| Formula | Space group | System | Method | Remark | Result |
|---|---|---|---|---|---|
| C16H8N2 | P-1 | - | HSE06+D3(BJ) | doubtful: the cell isn't fully relaxed | theoretical band gap 2.15 eV |
| Bi4SeSTe4 | C2/m | C2/m order with 100% unlike pairs | r²SCAN+D3(BJ) | - | theoretical band gap 0.71 eV |
| C28H22O2S4 | P2_1/c | at 0.5 GPa | HSE06+D3(BJ) | doubtful: the cell isn't fully relaxed | theoretical band gap 1.75 eV |
| W6PtRh | P4/mmm | uniaxial strain ε = +2% along [001] | r2SCAN | - | a 3.931 Å; c-axis lattice parameter 8.080 Å; volumetric mass density 18.64 g cm⁻³; average nearest-neighbor distance ⟨d_NN⟩ 2.779 Å; shortest bond length from W to its first coordination sphere 2.779 Å; largest W–ligand distance in the first coordination shell 2.826 Å |
| NbWTi4Si2C8 | Pm | - | HSEsol | - | electronic density of states near the Fermi level (within about 0.4 eV) 0.197 states/eV per atom |
| BeNa2GeO4 | I-4 | - | r²SCAN0 | - | V/N 10.9 Å³ per atom |
| AgInGa5 | P4/mmm | +2.4% biaxial strain in the (110) plane | PET-OMat-S (machine-learned potential) | doubtful: it relaxed to a cell whose proportions differ from the given one's by over 8% | ΔE vs. the undeformed cell 3.747 meV atom⁻¹; mean in-plane stress (negative in compression) 1.163 GPa |
| B6NP4As | P3m1 | - | WC | doubtful: it includes the strain energy of another functional's geometry | enthalpy of formation -0.23 eV/atom |
| tantalum diselenide | P-6m2 | - | LDA | - | electronic density of states near the Fermi level (within about 0.4 eV) 0.690 states/eV per atom |
| gamma-bismuth pyrostannate | - | uniaxial strain ε = -2% along [110] | r2SCAN | - | volumetric mass density 8.533 g cm⁻³; average nearest-neighbor distance ⟨d_NN⟩ 2.122 Å; shortest bond length from Sn to its first coordination sphere 2.041 Å; largest Sn–ligand distance in the first coordination shell 2.080 Å; mean ε_trans 0.623 % |
| Sr2Ni2As2N | C2/m | - | PBEsol | - | V/N 18.2 Å³ per atom |
| Li2CdGeSe3Te | Cm | - | r2SCAN | doubtful | CBM effective mass 0.19 m_0 |